* Kr (space group P63/mmc, #194), under 3 GPa: PET-MAD-S 1.6+D3(BJ) (machine-learned potential) lowest zone-center optical phonon frequency (negative if imaginary) 46.27 cm^-1
* LaFeGe3 (space group I4mm, #107), -0.75% (001) biaxial strain: GGA-PBEsol lowest zone-center optical phonon frequency (negative if imaginary) 107.3 cm^-1
* YNiGe2 (space group Amm2, #38): GGA-PBEsol lowest zone-center optical phonon frequency (negative if imaginary) 22.82 cm^-1
* CsCdTlF4 (space group I4mm, #107), in the CsMgTlF4 lattice: PET-MAD-S 1.6 (machine-learned potential) lowest zone-center optical phonon frequency (negative if imaginary) -41.08 cm^-1
* normal spinel MgAl2O4, -2% (110) biaxial strain: GGA-PBEsol lowest zone-center optical phonon frequency (negative if imaginary) 248.3 cm^-1, lattice thermal conductivity at 300 K, averaged over x, y and z 39.53 W/m·K, average κ_L at 300 K (isotopically pure) 40.03 W/m·K [experimental value: unstrained MgAl2O4 (spinel, Fd-3m): thermal conductivity = 0.15 W/(cm K) (single crystal, 298 K)]
* SnI2 (space group P3m1, #156): DFT-LDA lowest zone-center optical phonon frequency (negative if imaginary) 16.10 cm^-1
* ordered CSi0.5Ge1.5 (space group Cm, #8): PET-OMAD-S (machine-learned potential) lowest zone-center optical phonon frequency (negative if imaginary) 115.8 cm^-1
* NaP3 (space group I4/mcm, #140): r2SCAN meta-GGA lowest zone-center optical phonon frequency (negative if imaginary) 31.50 cm^-1
* Mg2RuPtCu4 (space group I4/mmm, #139): r2SCAN meta-GGA lowest zone-center optical phonon frequency (negative if imaginary) 68.76 cm^-1
* Ba3SiSe5 (space group I4/mcm, #140): r2SCAN meta-GGA lowest zone-center optical phonon frequency (negative if imaginary) 37.43 cm^-1, average electronic part of the relative permittivity 5.445, orientationally averaged refractive index in the long-wavelength limit 2.333, n_e − n_o 0.036
* 2H-NbS2, -2.4% (0001) biaxial strain: rVV10 lowest zone-center optical phonon frequency (negative if imaginary) 31.70 cm^-1
* Heusler HfPd2In: HSE06 hybrid DFT lowest zone-center optical phonon frequency (negative if imaginary) 82.92 cm^-1
* TiRh3 (space group Pm-3m), -1.5% uniaxial strain along [001]: GGA-PBEsol lowest zone-center optical phonon frequency (negative if imaginary) 171.8 cm^-1
* YAuP2 (space group I-4m2, #119): GGA-PBEsol lowest zone-center optical phonon frequency (negative if imaginary) -46.30 cm^-1
* Zn6S5Te (space group Cm), -1% uniaxial strain along [010]: PET-OMat-S (machine-learned potential) lowest zone-center optical phonon frequency (negative if imaginary) 43.34 cm^-1
* HfTi2ZrN4 (space group P3m1, #156): MACE-MPA-0 (machine-learned potential) lowest zone-center optical phonon frequency (negative if imaginary) 109.2 cm^-1
* ZnP2 (space group P63/mmc): MACE-MPA-0 (machine-learned potential) lowest zone-center optical phonon frequency (negative if imaginary) 43.53 cm^-1
* Zr2Ti3VO2 (space group Imm2, #44), -3.6% strain applied along the [010] axis: r2SCAN meta-GGA lowest zone-center optical phonon frequency (negative if imaginary) 150.2 cm^-1
* La4BiAsSb2 (space group P2/m, #10): r2SCAN meta-GGA lowest zone-center optical phonon frequency (negative if imaginary) 59.46 cm^-1
* TlGaPAs (space group R3m, #160), in the InGaPAs lattice: PET-MAD-S 1.6 (machine-learned potential) lowest zone-center optical phonon frequency (negative if imaginary) 26.81 cm^-1
* Cs2TlVSe4 (space group I-42m, #121): GGA-PBEsol lowest zone-center optical phonon frequency (negative if imaginary) 31.54 cm^-1
* CoPd7 (space group I4/mmm, #139): EAM (force field) lowest zone-center optical phonon frequency (negative if imaginary) 98.61 cm^-1
* Mg2GaPN4 (space group Pmn21, #31): PET-OMat-S (machine-learned potential) lowest zone-center optical phonon frequency (negative if imaginary) 149.0 cm^-1
* Zr4CoPd (space group P4/mmm, #123): GGA-PBEsol lowest zone-center optical phonon frequency (negative if imaginary) 64.70 cm^-1
* SrTaN2 (space group R-3m, #166): PET-OMat-S (machine-learned potential) lowest zone-center optical phonon frequency (negative if imaginary) 98.94 cm^-1
* SrGeNb2O8 (space group C2/m, #12): CHGNet 0.3.0 (machine-learned potential) lowest zone-center optical phonon frequency (negative if imaginary) -53.33 cm^-1
* Sr2Au (space group Pnnm, #58), +2.4% (010) biaxial strain: GGA-PBEsol lowest zone-center optical phonon frequency (negative if imaginary) 27.52 cm^-1
* ordered Si0.5Ge0.5Cl2 (space group Pmn21, #31), +2% (100) biaxial strain: rVV10 lowest zone-center optical phonon frequency (negative if imaginary) 13.29 cm^-1
* MgSc2Se (space group R-3m, #166): r2SCAN meta-GGA lowest zone-center optical phonon frequency (negative if imaginary) 149.6 cm^-1, phonon resistivity ρ_ph perpendicular to c at T = 300 K 41.03 micro-ohm cm, ρ_c (phonon-limited, 300 K) 36.05 micro-ohm cm, electron-phonon coupling strength λ 0.372, electron mean free path λ (300 K) 4.742 nm
* β-Cu2HgI4 (space group I-42m, #121), +3% strain applied along the [001] axis: GGA-PBEsol lowest zone-center optical phonon frequency (negative if imaginary) 38.26 cm^-1
* InGa2Al3P6 (space group P-4m2, #115), under 1.5 GPa: r2SCAN meta-GGA (remark: doubtful: differences from other cells or methods may come from unequal k-meshes, smearings or other settings) lowest zone-center optical phonon frequency (negative if imaginary) 66.15 cm^-1
* NbPt2 (space group Immm, #71): CHGNet 0.3.0 (machine-learned potential) (remark: doubtful: it relaxed to a cell whose proportions differ from the given one's by over 8%) lowest zone-center optical phonon frequency (negative if imaginary) 21.94 cm^-1